Relaxed structures from a DFT study of one H2 molecule in amorphous Y2O3

They can include metastable forms, forms that only their symmetry keeps from distorting, and reference structures, such as a clean host or a free molecule. Many lattices were held, and may come from another functional. Learned potentials proposed many of the starting structures, and made any amorphous part.

A cell of the film with one added H2 (2 H, 63 O and 42 Y atoms), relaxed in r2SCAN+rVV10:
107
Lattice="11.4605 0.2655 0.0945 0.2655 11.884 0.126 0.0944 0.126 11.3829" pbc="T T T"
O 10.15 7.942 0.435
O 10.358 11.23 0.421
O 1.42 7.444 0.634
O 7.199 8.716 0.559
O 9.978 2.378 0.703
O 10.614 5.028 0.712
Y 3.503 6.976 0.655
O 7.301 3.032 0.849
O 1.406 1.997 0.921
O 7.731 5.686 1.067
Y 2.856 0.385 1.189
Y 6.135 1.256 1.333
O 4.715 5.175 1.314
Y 0.27 9.386 1.299
Y 3.056 3.681 1.494
O 7.175 11.051 1.828
Y 11.042 0.998 2.012
Y 9.076 3.954 2.011
Y 0.306 6.096 2.008
Y 8.516 7.625 1.997
O 1.5 10.975 1.994
Y 5.475 9.383 2.082
O 4.154 1.912 2.228
O 3.855 7.921 2.65
O 1.563 4.558 2.917
Y 6.109 5.433 2.94
O 4.226 11.124 2.897
O 0.38 8.139 3.107
O 9.835 6.099 3.164
O 6.563 7.51 3.259
O 6.71 1.27 3.462
O 10.258 11.369 3.496
O 10.151 2.645 3.725
O 8.709 9.016 3.651
O 1.022 0.892 3.761
O 7.788 4.369 3.883
Y 8.042 11.199 3.869
Y 2.322 10.712 4.113
Y 4.558 1.201 4.304
O 4.512 5.206 4.305
Y 0.917 3.065 4.409
Y 3.64 7.184 4.663
Y 10.603 9.234 4.727
Y 7.681 2.491 5.048
O 6.351 10.3 5.048
Y 10.624 0.736 5.147
O 2.871 2.566 5.244
Y 9.44 5.344 5.169
Y 7.253 8.267 5.248
O 0.501 10.502 5.523
H 6.637 5.066 5.628
O 8.494 0.561 5.714
O 5.689 2.54 5.705
O 2.937 9.091 5.658
O 3.603 11.755 5.692
O 11.381 4.79 6.006
H 6.286 5.628 5.992
Y 4.203 4.042 6.142
O 5.279 7.795 6.129
O 8.818 9.631 6.315
O 0.303 1.742 6.413
O 11.312 8.007 6.446
O 2.871 5.929 6.465
O 8.419 6.728 6.523
O 8.782 3.72 6.623
Y 4.829 10.164 6.596
Y 2.323 1.181 7.024
Y 1.315 9.363 7.169
Y 0.862 5.985 7.289
Y 8.027 11.29 7.658
Y 10.767 3.415 7.836
O 5.128 5.02 7.939
Y 4.17 7.057 7.943
Y 9.468 8.288 7.893
O 5.9 11.754 7.914
Y 7.409 4.806 8.006
O 3.612 2.529 8.14
O 2.139 11.16 8.287
O 2.049 7.619 8.518
O 4.757 9.093 8.61
O 1.103 4.193 8.676
O 11.056 9.695 8.754
O 10.706 6.816 9.034
O 7.934 9.479 9.174
O 9.286 12.112 9.237
Y 5.28 1.509 9.33
O 6.875 3.163 9.324
Y 3.31 4.318 9.447
O 11.186 1.993 9.508
O 9.415 4.198 9.515
O 7.412 6.336 9.613
Y 11.447 11.675 9.751
Y 3.455 10.275 9.961
O 4.603 6.441 10.133
Y 0.543 7.92 10.086
Y 6.298 8.241 10.109
Y 8.684 2.179 10.335
Y 9.379 6.106 10.639
O 6.951 0.717 10.733
O 1.416 9.953 10.716
O 4.239 12.078 10.828
O 4.516 3.179 10.868
Y 0.346 3.355 10.861
Y 6.215 4.69 11.039
Y 8.37 10.737 11.181
O 2.146 4.838 11.266
O 4.583 9.035 11.484

A cell of the film with one added H2 (2 H, 63 O and 42 Y atoms), relaxed in r2SCAN+rVV10:
107
Lattice="11.4605 0.2655 0.0945 0.2655 11.884 0.126 0.0944 0.126 11.3829" pbc="T T T"
O 10.138 8.019 0.399
O 10.329 11.301 0.363
O 7.183 8.79 0.51
Y 3.481 7.009 0.608
O 1.404 7.509 0.604
O 9.971 2.456 0.673
O 10.628 5.102 0.711
O 1.399 2.072 0.887
O 7.304 3.105 0.852
O 7.74 5.764 1.053
Y 2.841 0.447 1.162
Y 6.122 1.334 1.306
O 4.703 5.231 1.324
Y 0.246 9.458 1.253
Y 3.045 3.732 1.456
O 7.142 11.12 1.78
O 1.48 11.044 1.943
Y 11.033 1.067 1.971
Y 9.08 4.028 1.996
Y 0.308 6.178 2.007
Y 8.509 7.719 1.963
Y 5.447 9.434 2.016
O 4.137 1.965 2.204
O 3.841 7.949 2.6
O 1.593 4.649 2.911
Y 6.133 5.529 2.926
O 4.202 11.162 2.867
O 0.38 8.233 3.075
O 9.83 6.201 3.156
O 6.551 7.622 3.209
O 6.705 1.345 3.42
O 10.253 11.436 3.438
O 8.687 9.097 3.628
O 1.007 0.957 3.716
O 10.146 2.723 3.692
Y 8.033 11.275 3.82
O 7.791 4.451 3.877
Y 2.284 10.764 4.072
Y 4.544 1.233 4.268
Y 0.911 3.132 4.382
O 4.661 5.335 4.399
Y 3.623 7.249 4.626
Y 10.578 9.292 4.698
Y 7.672 2.565 5.012
Y 10.614 0.801 5.104
O 6.373 10.435 5.104
O 2.863 2.624 5.204
Y 9.414 5.421 5.153
Y 7.212 8.35 5.224
O 0.466 10.561 5.494
O 8.491 0.6 5.623
O 2.88 9.141 5.604
O 3.559 11.811 5.648
O 5.664 2.566 5.655
O 11.363 4.847 5.978
Y 4.209 4.096 6.112
O 5.23 7.94 6.08
O 8.804 9.667 6.298
O 0.304 1.8 6.379
O 2.855 5.975 6.423
O 11.263 8.04 6.409
O 8.296 6.75 6.5
O 8.773 3.789 6.608
Y 4.777 10.224 6.574
Y 2.327 1.249 6.995
Y 1.284 9.416 7.131
H 6.798 1.732 7.23
Y 0.851 6.039 7.259
H 7.414 1.902 7.641
Y 7.961 11.346 7.587
Y 10.763 3.471 7.805
O 5.208 5.129 7.795
Y 4.17 7.11 7.876
Y 9.436 8.342 7.877
O 5.796 11.765 7.942
Y 7.409 4.932 7.971
O 3.632 2.615 8.108
O 2.13 11.211 8.235
O 2.036 7.671 8.472
O 1.108 4.249 8.648
O 4.725 9.127 8.583
O 11.028 9.739 8.719
O 10.694 6.873 9.004
O 7.898 9.556 9.127
O 9.249 12.179 9.171
Y 5.264 1.581 9.334
O 6.862 3.322 9.374
Y 3.313 4.399 9.429
O 11.182 2.046 9.478
O 9.46 4.259 9.518
O 7.43 6.429 9.599
Y 11.413 11.732 9.7
Y 3.445 10.345 9.914
Y 0.539 7.978 10.049
O 4.587 6.437 10.075
Y 6.283 8.305 10.064
Y 8.68 2.262 10.32
Y 9.388 6.172 10.63
O 3.969 0.255 10.684
O 6.941 0.811 10.698
O 1.399 10.017 10.667
Y 0.332 3.428 10.821
O 4.496 3.241 10.857
Y 6.224 4.759 11.04
Y 8.341 10.816 11.125
O 2.149 4.916 11.233
O 4.558 9.069 11.431

A cell of the film with one added H2 (2 H, 63 O and 42 Y atoms), relaxed in r2SCAN+rVV10:
107
Lattice="11.5932 -0.1569 -0.0326 -0.1569 11.7112 -0.0933 -0.0327 -0.0933 11.6303" pbc="T T T"
Y 3.551 4.786 0.199
O 8.423 5.636 0.218
O 4.161 0.88 0.366
Y 10.045 7.068 0.641
O 3.032 9.292 0.644
O 6.295 10.744 0.551
O 0.835 0.317 0.732
O 5.557 7.793 0.8
O 8.729 8.848 0.961
Y 10.521 1.74 1.089
Y 7.391 3.915 1.209
O 0.193 8.755 1.174
Y 2.442 1.917 1.473
O 2.516 6.44 1.523
O 6.666 1.86 1.877
Y 1.677 10.479 1.926
O 10.885 5.79 2.048
O 3.587 3.647 2.053
O 9.204 3.194 2.217
Y 3.921 7.997 2.209
Y 5.307 0.033 2.384
Y 7.027 8.466 2.374
O 0.479 2.605 2.639
Y 9.989 10.032 2.564
O 9.744 0.509 2.873
Y 0.77 7.25 2.881
O 3.204 0.291 3.027
O 5.288 9.52 3.338
Y 10.775 4.196 3.484
O 0.284 10.899 3.512
O 7.399 6.788 3.643
Y 3.111 4.875 3.7
O 2.268 8.825 3.656
Y 8.008 1.891 3.802
O 10.761 8.254 3.847
O 8.27 9.572 3.78
O 4.367 6.656 3.906
O 6.145 0.532 4.303
Y 11.468 1.035 4.324
O 1.15 5.557 4.321
O 7.428 3.759 4.775
O 10.015 2.588 5.026
Y 6.106 5.546 5.064
Y 9.021 7.491 5.085
Y 6.694 10.382 5.139
O 10.197 5.533 5.174
O 4.281 4.188 5.317
Y 0.48 9.55 5.343
Y 3.552 0.264 5.356
Y 3.839 8.348 5.4
O 1.759 1.737 5.561
O 10.815 11.164 5.933
O 4.751 10.251 6.242
Y 8.974 4.165 6.373
Y 0.471 6.217 6.396
O 1.964 10.776 6.406
O 7.763 6.045 6.466
O 7.915 8.943 6.512
O 2.077 7.969 6.638
O 5.054 7.071 6.664
O 10.779 8.057 6.674
O 7.686 0.03 6.754
H 5.899 2.579 6.929
Y 3.062 3.251 6.877
H 6.644 2.59 7.057
O 4.068 1.265 7.193
Y 9.227 10.591 7.326
Y 0.85 0.737 7.435
O 1.925 5.091 7.49
Y 6.916 7.511 7.876
Y 5.817 0.148 8.04
O 10.772 5.194 8.099
Y 2.509 9.698 8.339
O 8.326 3.452 8.443
Y 3.688 6.199 8.387
O 1.645 2.457 8.46
O 10.619 0.357 8.641
O 4.117 3.982 8.653
Y 10.525 7.62 8.826
O 5.827 5.995 9.104
O 1.554 11.542 9.156
Y 6.142 3.792 9.344
O 4.203 10.879 9.279
O 8.541 6.796 9.414
O 9.64 9.56 9.351
Y 0.976 4.191 9.512
O 7.486 0.033 9.645
Y 9.117 1.595 9.598
O 5.409 1.774 9.565
O 3.436 8.119 9.612
O 0.726 8.98 9.602
Y 3.247 1.391 9.787
Y 9.443 4.771 9.905
O 6.557 8.712 9.874
O 2.386 5.724 10.261
Y 11.383 10.828 10.278
O 10.665 3.005 10.546
O 11.199 6.332 10.592
Y 8.065 10.074 10.812
Y 6.723 6.678 10.92
Y 4.723 9.482 10.86
O 7.723 2.767 11.001
Y 1.671 7.632 11.082
O 2.308 2.973 11.164
O 9.678 0.098 11.366
Y 6.302 1.036 11.376
O 5.688 4.638 11.491

A cell of the film with one added H2 (2 H, 63 O and 42 Y atoms), relaxed in r2SCAN+rVV10:
107
Lattice="11.5932 -0.1569 -0.0326 -0.1569 11.7112 -0.0933 -0.0327 -0.0933 11.6303" pbc="T T T"
Y 3.533 4.788 0.191
O 8.426 5.626 0.208
O 4.156 0.89 0.367
O 6.285 10.739 0.537
Y 10.039 7.061 0.642
O 3.029 9.299 0.644
O 0.833 0.319 0.735
O 5.556 7.79 0.806
O 8.721 8.838 0.967
Y 10.518 1.727 1.096
Y 7.422 3.9 1.191
O 0.183 8.763 1.181
Y 2.429 1.92 1.49
O 2.508 6.456 1.517
O 6.693 1.83 1.861
Y 1.678 10.484 1.928
O 3.524 3.671 2.059
O 10.875 5.791 2.06
O 9.209 3.19 2.235
Y 3.918 8.009 2.211
Y 5.322 0.02 2.376
Y 7.029 8.444 2.389
O 0.474 2.596 2.649
Y 9.994 10.02 2.568
H 5.466 4.172 2.702
O 9.752 0.498 2.877
Y 0.762 7.259 2.881
O 3.215 0.291 3.024
H 6.032 4.028 3.197
O 5.294 9.519 3.335
Y 10.781 4.194 3.496
O 0.29 10.896 3.517
Y 3.096 4.91 3.716
O 7.408 6.778 3.665
O 2.265 8.831 3.665
Y 8.022 1.867 3.816
O 8.276 9.558 3.783
O 4.363 6.682 3.913
O 10.765 8.253 3.861
O 6.191 0.511 4.276
Y 11.477 1.029 4.333
O 1.137 5.571 4.324
O 7.392 3.703 4.859
O 10.018 2.575 5.029
Y 6.096 5.557 5.086
Y 9.026 7.477 5.098
Y 6.705 10.373 5.139
O 10.188 5.512 5.189
Y 3.562 0.252 5.347
O 4.259 4.242 5.335
Y 0.487 9.547 5.349
Y 3.839 8.352 5.408
O 1.773 1.721 5.574
O 10.822 11.156 5.937
O 4.761 10.246 6.237
Y 8.947 4.136 6.383
Y 0.464 6.203 6.406
O 1.975 10.772 6.423
O 7.766 6.042 6.479
O 7.923 8.936 6.519
O 5.061 7.074 6.668
O 2.089 7.955 6.66
O 10.789 8.049 6.682
O 7.695 0.025 6.756
Y 3.11 3.231 6.884
O 4.2 1.303 7.096
Y 9.232 10.582 7.328
Y 0.852 0.73 7.444
O 1.92 5.068 7.488
Y 6.918 7.509 7.885
Y 5.823 0.137 8.03
O 10.773 5.179 8.111
Y 2.497 9.683 8.35
O 8.28 3.441 8.437
Y 3.676 6.2 8.379
O 1.69 2.429 8.467
O 10.618 0.352 8.643
O 4.118 3.998 8.668
Y 10.522 7.615 8.833
O 5.818 6.002 9.116
O 1.548 11.532 9.168
O 4.193 10.878 9.276
Y 6.132 3.798 9.366
O 8.538 6.791 9.419
O 9.636 9.554 9.355
O 5.397 1.769 9.55
Y 0.983 4.17 9.495
O 7.483 0.024 9.649
Y 9.105 1.587 9.586
O 3.43 8.11 9.621
O 0.719 8.975 9.611
Y 3.243 1.364 9.836
Y 9.441 4.761 9.894
O 6.556 8.707 9.878
O 2.369 5.72 10.256
Y 11.374 10.822 10.284
O 10.66 2.997 10.528
O 11.193 6.334 10.598
Y 8.061 10.067 10.818
Y 6.719 6.676 10.926
Y 4.721 9.475 10.856
O 7.722 2.754 10.984
Y 1.665 7.626 11.089
O 2.297 2.966 11.175
O 9.674 0.093 11.368
Y 6.301 1.03 11.366
O 5.679 4.626 11.504

A cell of the film with one added H2 (2 H, 63 O and 42 Y atoms), relaxed in r2SCAN+rVV10:
107
Lattice="11.5932 -0.1569 -0.0326 -0.1569 11.7112 -0.0933 -0.0327 -0.0933 11.6303" pbc="T T T"
Y 3.557 4.795 0.195
O 8.441 5.641 0.2
O 4.165 0.899 0.357
O 6.3 10.76 0.541
Y 10.051 7.077 0.637
O 3.036 9.311 0.645
O 0.833 0.329 0.734
O 5.56 7.789 0.811
O 8.728 8.85 0.963
Y 10.518 1.736 1.102
Y 7.444 3.909 1.177
O 0.194 8.771 1.18
Y 2.433 1.929 1.479
O 2.526 6.458 1.531
O 6.665 1.885 1.872
Y 1.679 10.496 1.927
O 3.541 3.665 2.057
O 10.882 5.804 2.056
O 9.213 3.202 2.24
Y 3.923 8.029 2.219
Y 5.318 0.043 2.373
Y 7.034 8.463 2.383
O 0.477 2.607 2.644
Y 9.994 10.036 2.567
H 5.554 4.358 2.709
H 5.884 5.046 2.677
O 9.744 0.512 2.879
Y 0.766 7.272 2.882
O 3.215 0.301 3.018
O 5.303 9.543 3.325
Y 10.788 4.208 3.496
O 0.288 10.91 3.514
Y 3.1 4.929 3.691
O 7.402 6.789 3.66
O 2.266 8.846 3.669
Y 8.003 1.902 3.827
O 8.281 9.566 3.783
O 4.361 6.708 3.927
O 10.767 8.267 3.857
O 6.172 0.532 4.281
Y 11.474 1.043 4.332
O 1.143 5.58 4.322
O 7.399 3.721 4.879
O 10.021 2.595 5.029
Y 6.102 5.553 5.095
Y 9.028 7.493 5.096
Y 6.71 10.392 5.131
O 10.195 5.531 5.185
Y 3.572 0.266 5.343
O 4.27 4.231 5.293
Y 0.49 9.563 5.346
Y 3.842 8.364 5.417
O 1.777 1.729 5.565
O 10.83 11.172 5.936
O 4.774 10.259 6.238
Y 8.96 4.154 6.385
Y 0.475 6.216 6.404
O 1.986 10.779 6.416
O 7.774 6.059 6.481
O 7.928 8.958 6.517
O 7.703 0.05 6.742
O 5.065 7.083 6.672
O 2.096 7.963 6.67
O 10.796 8.065 6.677
Y 3.116 3.248 6.864
O 4.183 1.305 7.115
Y 9.237 10.604 7.325
Y 0.867 0.743 7.438
O 1.935 5.081 7.484
Y 6.926 7.528 7.883
Y 5.834 0.152 8.024
O 10.79 5.2 8.108
Y 2.509 9.698 8.35
O 8.299 3.459 8.44
Y 3.689 6.215 8.377
O 1.702 2.448 8.457
O 10.634 0.368 8.639
O 4.15 4.016 8.624
Y 10.536 7.634 8.828
O 5.831 6.022 9.114
O 1.562 11.547 9.164
O 4.21 10.891 9.275
Y 6.15 3.816 9.351
O 8.553 6.812 9.416
O 9.648 9.572 9.35
O 5.417 1.787 9.545
Y 1 4.182 9.495
O 7.497 0.038 9.64
Y 9.122 1.603 9.585
O 3.441 8.127 9.624
O 0.732 8.991 9.612
Y 3.261 1.378 9.817
Y 9.461 4.782 9.888
O 6.564 8.723 9.883
O 2.392 5.728 10.259
Y 11.386 10.839 10.28
O 10.676 3.015 10.525
O 11.21 6.35 10.595
Y 8.072 10.083 10.814
Y 6.731 6.689 10.923
Y 4.729 9.492 10.859
O 7.745 2.752 10.987
Y 1.679 7.637 11.087
O 2.321 2.98 11.162
O 9.684 0.105 11.365
Y 6.309 1.048 11.363
O 5.697 4.63 11.477

A cell of the film with one added H2 (2 H, 63 O and 42 Y atoms), relaxed in r2SCAN+rVV10:
107
Lattice="11.5932 -0.1569 -0.0326 -0.1569 11.7112 -0.0933 -0.0327 -0.0933 11.6303" pbc="T T T"
Y 3.545 4.795 0.208
O 8.416 5.638 0.219
O 4.144 0.884 0.369
O 6.279 10.757 0.528
Y 10.036 7.062 0.636
O 3.023 9.303 0.632
O 0.847 0.335 0.732
O 5.555 7.802 0.796
O 8.717 8.841 0.969
Y 10.547 1.739 1.081
Y 7.39 3.919 1.211
O 0.176 8.773 1.179
Y 2.459 1.934 1.526
O 2.517 6.454 1.533
O 6.645 1.886 1.854
Y 1.675 10.491 1.919
O 3.585 3.681 2.082
O 10.881 5.799 2.054
O 9.22 3.2 2.202
Y 3.92 8.028 2.202
Y 5.354 -0.01 2.378
Y 7.037 8.403 2.395
Y 9.991 10.014 2.575
O 0.491 2.6 2.66
O 9.766 0.496 2.861
Y 0.765 7.267 2.877
O 3.235 0.254 3.022
O 5.311 9.498 3.335
Y 10.788 4.199 3.485
O 0.295 10.896 3.524
O 7.437 6.726 3.641
Y 3.111 4.948 3.703
O 2.271 8.831 3.666
Y 8.047 1.883 3.773
O 8.295 9.493 3.794
O 4.409 6.694 3.885
O 10.779 8.249 3.868
H 4.615 2.053 4.012
O 6.405 0.425 4.18
Y 11.464 1.026 4.336
O 1.143 5.581 4.319
H 4.614 2.573 4.562
O 7.365 3.712 4.83
O 10.006 2.578 5.014
Y 6.112 5.56 5.084
Y 9.04 7.467 5.094
Y 6.729 10.34 5.145
O 10.193 5.498 5.189
Y 3.507 0.25 5.351
O 4.225 4.348 5.396
Y 3.852 8.358 5.398
Y 0.483 9.545 5.356
O 1.745 1.723 5.593
O 10.807 11.156 5.943
O 4.747 10.271 6.202
Y 8.936 4.127 6.372
Y 0.464 6.196 6.406
O 1.946 10.78 6.448
O 7.772 6.036 6.478
O 7.955 8.919 6.527
O 5.081 7.107 6.664
O 2.105 7.952 6.66
O 10.804 8.032 6.684
O 7.675 -0.004 6.79
Y 3.092 3.237 6.903
O 4.231 1.331 7.042
Y 9.225 10.581 7.345
Y 0.828 0.736 7.464
O 1.901 5.069 7.515
Y 6.929 7.509 7.886
Y 5.805 0.149 8.025
O 10.76 5.175 8.116
O 8.272 3.434 8.432
Y 3.678 6.207 8.364
Y 2.481 9.677 8.353
O 1.691 2.428 8.491
O 10.604 0.352 8.658
O 4.116 4.014 8.66
Y 10.519 7.604 8.834
O 5.82 6.006 9.107
O 1.53 11.527 9.18
O 4.175 10.88 9.265
Y 6.123 3.803 9.361
O 8.538 6.788 9.426
O 9.632 9.548 9.368
Y 0.981 4.182 9.512
Y 9.092 1.589 9.599
O 5.364 1.778 9.555
O 3.429 8.111 9.619
O 0.712 8.966 9.613
O 7.468 0.043 9.666
Y 3.218 1.347 9.882
Y 9.428 4.754 9.9
O 6.556 8.718 9.872
O 2.381 5.721 10.266
Y 11.366 10.813 10.298
O 10.657 2.995 10.54
O 11.197 6.323 10.599
Y 4.718 9.482 10.845
Y 8.053 10.08 10.827
Y 6.717 6.682 10.92
O 7.711 2.78 10.992
Y 1.667 7.623 11.087
O 2.298 2.974 11.208
O 9.675 0.098 11.375
Y 6.285 1.055 11.37
O 5.68 4.643 11.497

A cell of the film with one added H2 (2 H, 63 O and 42 Y atoms), relaxed in r2SCAN+rVV10:
107
Lattice="11.5932 -0.1569 -0.0326 -0.1569 11.7112 -0.0933 -0.0327 -0.0933 11.6303" pbc="T T T"
Y 3.604 4.804 0.157
O 8.473 5.641 0.162
O 4.2 0.881 0.332
O 6.331 10.764 0.491
Y 10.081 7.077 0.593
O 3.07 9.308 0.589
O 0.894 0.343 0.684
O 5.599 7.806 0.749
O 8.76 8.853 0.917
Y 10.579 1.737 1.031
O 0.223 8.79 1.131
Y 7.447 3.925 1.152
Y 2.495 1.946 1.467
O 2.558 6.46 1.471
O 6.708 1.882 1.808
Y 1.726 10.502 1.871
O 3.647 3.674 2.014
O 10.923 5.812 2.009
O 9.264 3.205 2.146
Y 3.964 8.026 2.157
Y 5.372 0.032 2.328
Y 7.073 8.45 2.337
Y 10.039 10.027 2.515
O 0.536 2.617 2.6
O 9.805 0.504 2.805
Y 0.811 7.274 2.832
O 3.266 0.302 2.983
O 5.341 9.526 3.286
Y 10.823 4.207 3.429
O 0.338 10.904 3.466
Y 3.145 4.919 3.642
O 7.462 6.765 3.584
O 2.316 8.844 3.617
Y 8.062 1.892 3.728
O 8.328 9.548 3.736
O 4.423 6.686 3.843
O 10.815 8.261 3.814
O 6.291 0.509 4.204
Y 11.523 1.031 4.272
O 1.182 5.585 4.268
O 7.433 3.74 4.747
O 10.029 2.58 4.916
Y 6.136 5.554 5.009
Y 9.072 7.483 5.037
O 10.235 5.512 5.144
Y 6.763 10.383 5.092
O 4.307 4.241 5.248
Y 3.593 0.244 5.297
Y 0.53 9.561 5.302
Y 3.892 8.357 5.352
O 1.804 1.718 5.536
O 10.868 11.182 5.888
O 4.81 10.25 6.177
Y 8.958 4.155 6.309
O 7.798 6.044 6.412
Y 0.515 6.21 6.357
O 2.014 10.779 6.392
O 7.971 8.929 6.459
O 5.106 7.077 6.607
O 2.142 7.952 6.612
O 10.828 8.078 6.632
O 7.755 0.012 6.736
H 10.826 2.489 6.747
Y 3.181 3.229 6.818
O 4.309 1.323 6.978
Y 9.295 10.554 7.283
Y 0.896 0.738 7.421
O 1.96 5.053 7.433
H 11.038 2.699 7.452
Y 6.962 7.514 7.829
Y 5.87 0.155 7.98
O 10.83 5.239 8.082
Y 3.726 6.212 8.311
Y 2.538 9.679 8.305
O 1.806 2.414 8.446
O 8.324 3.454 8.377
O 4.212 4.042 8.541
O 10.668 0.303 8.624
Y 10.569 7.6 8.783
O 5.861 6.029 9.07
O 1.588 11.516 9.14
O 4.236 10.889 9.22
Y 6.185 3.818 9.303
O 9.672 9.536 9.323
Y 1.061 4.167 9.449
O 8.578 6.784 9.36
Y 9.159 1.588 9.523
O 5.417 1.793 9.511
O 7.522 0.054 9.615
O 3.481 8.118 9.575
O 0.765 8.96 9.556
Y 3.278 1.327 9.842
O 6.604 8.728 9.822
Y 9.494 4.764 9.852
O 2.435 5.718 10.204
Y -0.178 10.956 10.283
O 10.729 2.995 10.442
O 11.244 6.34 10.568
Y 4.768 9.489 10.805
Y 8.102 10.087 10.773
O 7.789 2.774 10.942
Y 6.773 6.694 10.871
Y 1.715 7.623 11.036
O 2.364 2.983 11.146
O 9.724 0.1 11.321
Y 6.35 1.06 11.317
O 5.738 4.642 11.44

A cell of the film with one added H2 (2 H, 63 O and 42 Y atoms), relaxed in r2SCAN+rVV10:
107
Lattice="11.5932 -0.1569 -0.0326 -0.1569 11.7112 -0.0933 -0.0327 -0.0933 11.6303" pbc="T T T"
Y 3.492 4.811 0.222
O 8.364 5.655 0.22
O 4.087 0.901 0.382
O 6.218 10.784 0.533
Y 9.98 7.08 0.637
O 2.961 9.32 0.626
O 0.795 0.356 0.729
O 5.501 7.828 0.797
O 8.658 8.858 0.973
Y 10.498 1.758 1.074
Y 7.338 3.939 1.213
O 0.117 8.795 1.182
Y 2.399 1.953 1.536
O 2.471 6.471 1.542
O 6.598 1.908 1.853
Y 1.619 10.511 1.915
O 3.537 3.688 2.102
O 10.831 5.818 2.054
O 9.175 3.22 2.197
Y 3.867 8.061 2.202
Y 5.306 0.03 2.389
Y 6.981 8.418 2.403
Y 9.938 10.027 2.578
O 0.439 2.617 2.661
O 9.721 0.512 2.857
Y 0.71 7.291 2.878
O 3.175 0.27 3.022
O 5.259 9.531 3.335
Y 10.743 4.218 3.485
O 0.244 10.909 3.525
O 7.391 6.735 3.639
Y 3.061 4.992 3.7
O 2.22 8.851 3.669
Y 8.018 1.901 3.764
O 8.243 9.505 3.799
O 4.376 6.729 3.876
O 10.726 8.265 3.873
H 4.331 2.287 4.013
O 6.386 0.45 4.185
Y 11.414 1.039 4.335
O 1.088 5.606 4.318
H 4.934 2.128 4.434
O 7.31 3.72 4.83
O 9.958 2.594 5.011
Y 6.055 5.571 5.085
Y 8.986 7.478 5.096
O 10.141 5.51 5.193
Y 6.68 10.358 5.151
Y 3.44 0.248 5.345
O 4.155 4.404 5.394
Y 3.803 8.374 5.401
Y 0.428 9.559 5.362
O 1.695 1.729 5.592
O 10.755 11.172 5.943
O 4.693 10.285 6.2
Y 8.879 4.138 6.37
Y 0.413 6.21 6.41
O 7.717 6.047 6.479
O 7.903 8.929 6.526
O 1.887 10.795 6.461
O 5.031 7.128 6.668
O 2.052 7.965 6.661
O 10.75 8.05 6.69
O 7.624 0.003 6.807
Y 3.064 3.249 6.882
O 4.229 1.359 6.979
Y 9.177 10.586 7.347
Y 0.774 0.754 7.47
O 1.845 5.077 7.516
Y 6.879 7.523 7.889
Y 5.747 0.17 8.023
O 10.71 5.193 8.123
O 8.22 3.448 8.431
Y 3.629 6.221 8.356
Y 2.421 9.686 8.359
O 1.667 2.435 8.492
O 4.085 4.044 8.623
O 10.548 0.364 8.66
Y 10.463 7.615 8.838
O 5.769 6.027 9.114
O 1.468 11.536 9.186
O 4.113 10.899 9.264
Y 6.071 3.822 9.358
O 8.485 6.8 9.429
O 9.573 9.561 9.375
Y 0.938 4.193 9.504
Y 9.035 1.602 9.598
O 5.289 1.799 9.556
O 3.375 8.125 9.622
O 0.656 8.976 9.617
O 7.405 0.067 9.677
Y 3.152 1.346 9.909
Y 9.378 4.765 9.904
O 6.503 8.738 9.875
O 2.336 5.729 10.268
Y 11.305 10.822 10.301
O 10.607 3.005 10.537
O 11.145 6.338 10.604
Y 4.663 9.5 10.846
Y 7.993 10.101 10.834
Y 6.663 6.702 10.925
O 7.657 2.801 10.989
Y 1.615 7.633 11.085
O 2.245 2.991 11.218
O 9.621 0.115 11.375
Y 6.226 1.08 11.369
O 5.623 4.66 11.503
